Calculated properties

| Compound | Space group | Case | Method | Computed E_g^dir [eV] |
|---|---|---|---|---|
| GaFrSSe | #2 | (100)-oriented surface, 16.6 Å film | HLE16 | 3.196 |
| SnPbSe2 | #160 | isolated sheet, 1 layer | N12 | 0.969 |
| Zn3HgCdSe5 | #44 | (100)-oriented surface, 8.2 Å film | GGA-PBEsol | 1.160 |
| Ga4InAs2Sb3 | #160 | (11-20)-oriented surface, 8.5 Å film | HSE06 hybrid DFT | 1.559 |
| ordered In0.5Al0.5Se | #9 | (010)-oriented surface, 13.0 Å film | HSE06 hybrid DFT | 1.995 |
| Mg3SSe2 | #9 | (010)-oriented surface, 12.4 Å film | N12-SX | 4.100 |
| Pb4CdS5 | Immm | (100) surface, 8.2 Å film | vdW-DF3-opt1 | 1.316 |
| Zr2Sn2S7Se | Pm | sheet, 2 layers | GW (G0W0 from PBEsol) | 1.250 |